{"compound": "Sr2FeAsO6", "space_group": "I4/m", "system": "spins alternating (110) planes", "method": "HSE", "largest local magnetic moment (spin contribution) [μB]": 4.168, "median ħω of optical transitions [eV]": 9.505}
{"compound": "Ta₅Mn₃", "space_group": "P4/mmm, tetragonal", "method": "r2SCAN-L", "calculated band gap [eV]": 0.00}